Pb2SnSeTe2 (space group P3m1), (11-20) surface, 8.9 Å film; HISS+SOC; E_vac − E_VBM 5.07 eV
Zn11CdS2Se10 (space group P1), close pair; PET-OMAD-S (machine-learned potential); pair interaction energy (negative = attractive) -0.032 eV
IrCaO3 (space group No. 182), substitutional S impurity at the O site, 1/18 substitution; HSEsol; D(E) averaged from about 0.4 eV below to about 0.4 eV above E_F 0.317 states/eV per atom
AuPt2Te3 (space group No. 164); r²SCAN+SOC (remark: doubtful: it includes the strain energy of another functional's geometry); E_form -0.25 eV/atom
Cu3PSe4 (space group Pmn21), Mo substituting for P, 1 in 4; r2SCAN; a 7.704 Å; lattice parameter b 6.689 Å; unit-cell parameter c 6.412 Å; avg. dopant–NN distance (4 neighbors) 2.394 Å; volume change per atom 1.244 %
AgGdSi (space group No. 189), (10-10) facet, 12.1 Å thin film; HSE06; computed E_g 0.00 eV
ScCuSeS (space group Cm); HSE06; E_form -1.42 eV/atom
Ti3NbSi3Ge (space group No. 6), neutral vacancy on the Si sublattice (site 2 of 3), supercell size: 32 atoms; HSE06; D(E) averaged from about 0.4 eV below to about 0.4 eV above E_F 0.468 states/eV per atom
SnNi4Sr2As3 (space group No. 115); r²SCAN-L; D(E) averaged from about 0.4 eV below to about 0.4 eV above E_F 0.642 states/eV per atom
Al2InP3 (space group No. 9); AM05; computed maximum gap around the Fermi energy 1.611 eV; computed HOMO-LUMO energy gap ΔE_HL 1.611 eV
NbVO4 (space group No. 88), (001) facet, 5.1 Å thin film; HISS; net magnetic moment μ 0.33 μ_B/atom
In2PbO4 (space group No. 12); PBEsol; D(E) averaged from about 0.4 eV below to about 0.4 eV above E_F 0.181 states/eV per atom
NaBaAgSnSe4 (space group I-4), (100) surface, 7.4 Å film; PBEsol+D3(BJ)+SOC; conduction band minimum below the vacuum level 3.82 eV
Zn2Ag3F8 (space group No. 12), (010) facet, 9.6 Å thin film; PBEsol; surface energy γ 0.32 J m⁻²
Sn2CoMg6 (space group No. 189), neutral antisite Sn on the Mg sublattice (13-fold site), supercell size: 27 atoms; HSE06; D(E) averaged from about 0.4 eV below to about 0.4 eV above E_F 0.309 states/eV per atom; DOS spin polarization near E_F -0.01 %; largest single-site spin moment (m_max) 1.763 μB
Zn3BeTe4 (space group No. 156), substitutional Al impurity at the Be site, 1/4 substitution; HSEsol (remark: doubtful); total magnetization of the cell 0.000 μB; largest single-site spin moment (m_max) 0.000 μB